compound	system	theory	remark	result
decomposition of surface-bound CH₃CH₂I to surface-bound CH₂CH₂I and H on Mo(110) with 4.5 coadsorbed N(CH₃)₂ per nm²	1.12 nm² cell	harmonic transition-state theory on RPBE//rev-vdW-DF2	the program warned about an electronic state; the layer rearranges into a higher form than its reference, and a lower one may exist; a lower path, on which other bonds change too, may exist; may be too fast, as any rise to the separated fragments isn't counted; a reactant or product has no intact minimum; the reactant is unbound in this method, so this means little	200 °C forward rate constant, log10(k/s⁻¹) 1.3; 300 °C forward rate constant, log10(k/s⁻¹) 3.2; 400 °C forward rate constant, log10(k/s⁻¹) 4.6
*AlHI₂ → *AlHI + *I on NiAl(100) (Al-terminated)	-	harmonic transition-state theory on rev-vdW-DF2	this method missed its lab check on barriers; the saddle has no imaginary mode on a rigid slab; an earlier saddle may be higher	200 °C forward rate constant, log10(k/s⁻¹) 12.6; 300 °C forward rate constant, log10(k/s⁻¹) 12.6; 400 °C forward rate constant, log10(k/s⁻¹) 12.6; base-10 logarithm of the per-site reverse rate constant in s⁻¹ at 300 °C and unit coverages 9.7; log10 of the reaction probability per gas-surface collision at 300 °C 0.0
reaction of adsorbed Ti(CH₃)Cl₃ with adsorbed SiCl₃ to adsorbed Ti(CH₃)Cl₂ and adsorbed SiCl₄ on Si/Ti-terminated C54-TiSi₂(131) (axes a < b < c)	-	harmonic transition-state theory on r²SCAN+rVV10//rev-vdW-DF2	the same calculation in rev-vdW-DF2 missed its lab check on barriers; the saddle has no imaginary mode on a rigid slab	log10(k_f/s⁻¹) at 200 °C, per site at unit coverages -2.8; log10(k_f/s⁻¹) at 300 °C, per site at unit coverages 0.1; log10(k_f/s⁻¹) at 400 °C, per site at unit coverages 2.1; base-10 logarithm of the per-site reverse rate constant in s⁻¹ at 300 °C and unit coverages 11.2
reaction Ir(CH2CHCHCH2)(Cp)* → Ir(CH2CHCHCH2)* + (Cp)* on Ir(211) precovered with 7.7 NH per nm²	1.82 nm² cell	harmonic transition-state theory on rev-vdW-DF2	this method missed its lab check on clean surfaces' barriers; may be too fast, as any rise to the separated fragments isn't counted	200 °C forward rate constant, log10(k/s⁻¹) 0.5; 300 °C forward rate constant, log10(k/s⁻¹) 2.5; 400 °C forward rate constant, log10(k/s⁻¹) 3.9
the reaction Rh(EtCp)(cod)* → Rh(cod)* + (EtCp)* on Rh(100)	cod: 1,5-cyclooctadiene	harmonic transition-state theory on optB88-vdW//rev-vdW-DF2	the same calculation in rev-vdW-DF2 missed its lab check on barriers; an adsorbed state has a lower form, perhaps behind a barrier; only an estimate, as no saddle converged	200 °C forward rate constant, log10(k/s⁻¹) 9.1; 300 °C forward rate constant, log10(k/s⁻¹) 9.6; 400 °C forward rate constant, log10(k/s⁻¹) 10.0
reaction Mo(N(CH3)2)* → Mo* + N(CH3)2* on Mo/Si-terminated tetragonal MoSi2(110)	-	harmonic transition-state theory on RPBE//rev-vdW-DF2	-	200 °C forward rate constant, log10(k/s⁻¹) -1.7; 300 °C forward rate constant, log10(k/s⁻¹) 0.7; 400 °C forward rate constant, log10(k/s⁻¹) 2.4; base-10 logarithm of the per-site reverse rate constant in s⁻¹ at 300 °C and unit coverages 8.5
reaction Co(acac)2* → Co(acac)* + acac* on Co/Si-terminated CoSi(100) precovered with 14.1 Si per nm²	1.56 nm² cell, acac: acetylacetonate	harmonic transition-state theory on rev-vdW-DF2	this method missed its lab check on clean surfaces' barriers; the surface itself rearranges; an adsorbed state may be short-lived; DFT didn't follow the whole path; may be too fast, as any rise to the separated fragments isn't counted	200 °C forward rate constant, log10(k/s⁻¹) 4.8; 300 °C forward rate constant, log10(k/s⁻¹) 6.3; 400 °C forward rate constant, log10(k/s⁻¹) 7.4
AlBrI₃* dissociation to AlI₃* + Br* on the (110) face of Al-terminated D0₂₃ (ZrAl3-type) ZrAl₃	-	harmonic transition-state theory on optB88-vdW//rev-vdW-DF2	the same calculation in rev-vdW-DF2 missed its lab check on barriers; only an estimate, as no saddle converged; further bonds break past the saddle	200 °C forward rate constant, log10(k/s⁻¹) 5.9; 300 °C forward rate constant, log10(k/s⁻¹) 7.1; 400 °C forward rate constant, log10(k/s⁻¹) 7.9; base-10 logarithm of the per-site reverse rate constant in s⁻¹ at 300 °C and unit coverages -2.4
elementary step SiIN(C(CH₃)(NCH₃))(CH₃)* → SiI* + Me-amd* on Ni/Si-terminated NiSi(010), axis setting b < a < c	Me-amd: N,N'-dimethylacetamidinate	harmonic transition-state theory on optB88-vdW//rev-vdW-DF2	the same calculation in rev-vdW-DF2 missed its lab check on barriers; the barrier may be too low, as DFT didn't follow the whole path	200 °C forward rate constant, log10(k/s⁻¹) 9.8; 300 °C forward rate constant, log10(k/s⁻¹) 10.2; 400 °C forward rate constant, log10(k/s⁻¹) 10.5; base-10 logarithm of the per-site reverse rate constant in s⁻¹ at 300 °C and unit coverages 5.7
surface reaction CH₃C(C)NH_ads → CH₃CNH_ads + C_ads over Pt(111)	-	harmonic transition-state theory on RPBE//rev-vdW-DF2	-	200 °C forward rate constant, log10(k/s⁻¹) 1.3; 300 °C forward rate constant, log10(k/s⁻¹) 3.3; 400 °C forward rate constant, log10(k/s⁻¹) 4.7; base-10 logarithm of the per-site reverse rate constant in s⁻¹ at 300 °C and unit coverages 2.9
surface reaction H₂(ads) + O(ads) → OH(ads) + H(ads) on Ru(101̄5) bearing 8.9 preadsorbed O per nm²	1.35 nm² cell	harmonic transition-state theory on rev-vdW-DF2	this method missed its lab check on clean surfaces' barriers; the layer rearranges into a higher form than its reference, and a lower one may exist; the search may have missed a lower arrangement of the layer	log10(k_f/s⁻¹) at 200 °C, per site at unit coverages 7.8; log10(k_f/s⁻¹) at 300 °C, per site at unit coverages 8.5; log10(k_f/s⁻¹) at 400 °C, per site at unit coverages 9.0
the reaction Ni(CH2CHCH)* → Ni* + CH2CHCH* on Al-terminated Ni2Al3(10-11)	-	harmonic transition-state theory on RPBE//rev-vdW-DF2	-	200 °C forward rate constant, log10(k/s⁻¹) 7.2; 300 °C forward rate constant, log10(k/s⁻¹) 8.2; 400 °C forward rate constant, log10(k/s⁻¹) 8.9; base-10 logarithm of the per-site reverse rate constant in s⁻¹ at 300 °C and unit coverages 9.6
the reaction Hf(NH3)Cp2Cl2* → HfCp2Cl2* + NH3* on Hf/N-terminated HfN(100)	-	harmonic transition-state theory on rev-vdW-DF2	this method missed its lab check on barriers; only an estimate, as no saddle converged	200 °C forward rate constant, log10(k/s⁻¹) 12.5; 300 °C forward rate constant, log10(k/s⁻¹) 12.8; 400 °C forward rate constant, log10(k/s⁻¹) 13.0; base-10 logarithm of the per-site reverse rate constant in s⁻¹ at 300 °C and unit coverages 3.8
reaction Al(N(CH3)2)(dmap)* → Al(N(CH3)2)* + dmap* on Al/Cu-terminated η2-CuAl(001) (axes b < c < a)	dmap: 1-dimethylamino-2-propoxide	harmonic transition-state theory on r²SCAN+rVV10//rev-vdW-DF2	the same calculation in rev-vdW-DF2 missed its lab check on barriers	200 °C forward rate constant, log10(k/s⁻¹) -8.2; 300 °C forward rate constant, log10(k/s⁻¹) -4.3; 400 °C forward rate constant, log10(k/s⁻¹) -1.5; base-10 logarithm of the per-site reverse rate constant in s⁻¹ at 300 °C and unit coverages -0.1
MoO₂Br₂* + SiCl₃* → MoO₂Br* + SiBrCl₃* on Mo₅Si₃(110) (Si termination)	-	harmonic transition-state theory on r²SCAN+rVV10//rev-vdW-DF2	the same calculation in rev-vdW-DF2 missed its lab check on barriers; only an estimate, as no saddle converged	log10(k_f/s⁻¹) at 200 °C, per site at unit coverages -1.8; log10(k_f/s⁻¹) at 300 °C, per site at unit coverages 0.9; log10(k_f/s⁻¹) at 400 °C, per site at unit coverages 2.8; base-10 logarithm of the per-site reverse rate constant in s⁻¹ at 300 °C and unit coverages 8.9
H₂O* → OH* + H* elementary reaction on Si-terminated PtSi ((011) facet, axes b < a < c) with an O precoverage of 7.6 per nm²	1.58 nm² cell	harmonic transition-state theory on rev-vdW-DF2	this method missed its lab check on clean surfaces' barriers; the surface itself rearranges; the layer rearranges into a lower form than its reference; the layer has a lower arrangement that the search missed; counts from the reactant's rearranged layer; may include a further rebuilding of the surface; may be too fast, as any rise to the separated fragments isn't counted	200 °C forward rate constant, log10(k/s⁻¹) 7.8; 300 °C forward rate constant, log10(k/s⁻¹) 8.7; 400 °C forward rate constant, log10(k/s⁻¹) 9.4
I abstraction from adsorbed SiI₂OC(CH₃)(CHC(CH₃)(O)), giving SiIOC(CH₃)(CHC(CH₃)(O))* + I*, on Co/Si-terminated CoSi₂(110)	-	harmonic transition-state theory on RPBE//rev-vdW-DF2	-	200 °C forward rate constant, log10(k/s⁻¹) 10.1; 300 °C forward rate constant, log10(k/s⁻¹) 10.5; 400 °C forward rate constant, log10(k/s⁻¹) 10.8; base-10 logarithm of the per-site reverse rate constant in s⁻¹ at 300 °C and unit coverages 8.7